At the DFT (r2SCAN) level, zinc-site phosphorus (PZn) in indium gallium zinc oxide (R3m) (modeled as ordered, charge state q = +3) shows a shortest P–O distance around P (×3) of 1.55 Å, a harmonic phosphorus–oxygen stretch constant for the 3 closest oxygen atoms of 27.5 eV/Å², a d(P–O) for the 4th nearest O atom of 1.58 Å, a spring constant along the line from phosphorus to the 4th closest oxygen atom of 21.9 eV/Å², a d(P–O) for the 5th nearest O atom of 2.81 Å and a spring constant along the line from phosphorus to the 5th closest oxygen atom of -1.4 eV/Å².
At the hybrid DFT (HSE06) level, oxygen-site phosphorus (PO) in bixbyite indium(III) oxide (charge state +1, P relaxed off-center) shows a distance r(P–O) to the nearest O (counting atoms neighbouring P or its initial position) of 1.67 Å, a P–O stretching force constant for the nearest O among the neighbors of P and of its initial site of 20.0 eV/Å², a distance r(P–In) to the nearest In (counting atoms neighbouring P or its initial position) of 2.33 Å, a P–In stretching force constant for the nearest In among the neighbors of P and of its initial site of 13.6 eV/Å², a phosphorus–indium separation (2nd–3rd closest In atoms neighbouring P or its initial position) of 2.53 Å and a spring constant for stretching between phosphorus and each of the 2nd through 3rd closest indium atoms adjacent to it or to its initial position of 7.2 eV/Å².